Calculated properties

| Compound | Space group | Case | Theory | Remark | Result |
|---|---|---|---|---|---|
| Ga2O3 in the amorphous phase | - | O atom (bonded to 3 Ga at 1.83 to 1.98 Å), defect-free, quenched sample 6 | LAK on r²SCAN geometries | such values missed their lab check; a learned potential made the glass | electric quadrupole coupling constant C_Q of the O-17 nucleus 5.47 MHz |
| amino-functionalized m-HfO2(001) with bridging NH2 at 3.8 per nm² and bridging OH at 3.8 per nm² | - | recoil ejection of H from the surface, kick along the outward normal to the H atom, which has 1 H-O bond to the surface and lies 1.39 Å below the highest atom, 1.06 nm² cell at 0 K, one trajectory after a recoil of 6.002 eV | r²SCAN molecular dynamics | - | sphere-integrated magnetic moment on the H after 40.21 fs 0.38 μB |
| anatase TiO2 | I4_1/amd, #141 | (Mg_Ti–H_i) defect complex, charge 0, spin 1/2, about Cs symmetry | HSE06 | this charge is never the stable one | total hydrogen spin population 0.00 electrons; total magnesium spin population 0.00 electrons; total oxygen spin population 1.06 electrons; total titanium spin population -0.06 electrons |
| polar Pca2₁ HfO2 with cation-site fractions of 3.12% Ba and 3.12% Mo | - | stress-free, one quasi-random Hf30BaMoO64 cell | LDA | not checked against measurements; uncertain, as one strain is very soft | isotropic aggregate bulk modulus, (KV + KR)/2 215 GPa; G_VRH 108 GPa |
| hydrogen-covered germanium (001) 2×1 surface | - | reaction GeCl2(g) + H* → GeHCl2* (insertion in a surface bond) at a surface Ge atom, 2.56 nm² cell | ωB97M-V//r²SCAN+rVV10 with a CCSD(T) cluster correction | not checked against measurements | adsorption energy of the reactant before it reacts (negative values mean binding) -0.66 eV; reaction energy relative to the separated reactants -1.13 eV |
| GaP | - | (O_P–H_i) defect complex, charge +1, spin 1/2, about Cs symmetry, nucleus: P with 4 Ga at 2.35 to 2.36 Å, 5.82 Å from the atom with the most spin, mean of 2 alike | HSE06 | this charge is never the stable one | Voronoi atomic spin population ρ 0.016 electrons; PAW-sphere s spin population of the atom 0.002 electrons; p-orbital spin population in the atom's PAW sphere 0.009 electrons |
| amorphous phase of In-Ga-Zn-O with 5:1:6 cation stoichiometry | - | defect-free | LAK on r²SCAN geometries | such values missed their lab check, which had only other elements; a learned potential made the glass | average absolute indium-115 quadrupole coupling constant C_Q (mean of 7 quenched samples) 194 MHz; smallest site-averaged ¹¹⁵In C_Q magnitude among 7 quenched models 181 MHz; ¹¹⁵In NMR quadrupolar coupling C_Q (mean absolute value, maximum over 7 melt-quench models) 218 MHz; 1σ quench-to-quench scatter of the mean absolute C_Q of ¹¹⁵In (7 quenched samples) 12 MHz |
| Ti2CN | I4_1/amd, #141 | F bound to the N vacancy, F next to 6 Ti | PBEsol on rescaled r²SCAN geometries | not checked against measurements; the lowest interstitial has a host atom off its site, which may take a high barrier to reach; in the undisturbed crystal it would dissolve less, bind to vacancies much more strongly and perhaps move faster | interstitial F–vacancy binding energy without zero-point correction (positive = attractive) 4.48 eV; vacancy trap binding energy for the fluorine interstitial (attraction positive, r2SCAN ZPVE included) 4.48 eV |
| COOH on Mo(110) with 4.5 preadsorbed N(CH3)2 per nm² | - | 1.12 nm² cell | RPBE//rev-vdW-DF2 | the same calculation in rev-vdW-DF2 missed its lab check on clean surfaces; the layer rearranges into a higher form than its reference, and a lower one may exist | ΔEf (vs. H2O(g), CH4(g), H2(g)) 2.42 eV; E_ads − E_ads(clean surface), positive if weaker 0.88 eV |
| an O vacancy near the interface of amorphous Al2O3 on amorphous SiO2 | - | 0.9 Å into the amorphous SiO2 from interface 1, total charge 0, reaction: Si-Si + H2O → Si-OH + H-Si | RPBE + transition-state theory with a kT/h prefactor | one path at one site in one model; an end point may not be fully relaxed; more than one step, with one saddle converged; not checked against measurements | lg(kf/s⁻¹), ZPE-corrected, at 125 °C -10.3; lg(kf/s⁻¹), ZPE-corrected, at 400 °C -0.6 |
| supported Nb_3 cluster on bare TiC(100) | - | - | r²SCAN+rVV10 | this method missed its lab check; reactions weren't searched for, so a lower one may exist | energy of the surface-bond-breaking configuration relative to the lowest-energy intact configuration -0.17 eV |
| the gas-phase dissociation PtCl2(tmeda) → PtCl(tmeda) + Cl | - | tmeda: tetramethylethylenediamine | PBE0-D3(BJ)//ωB97X-D3(BJ) | not checked against measurements | bond strength (BDE, 0 K) 4.04 eV |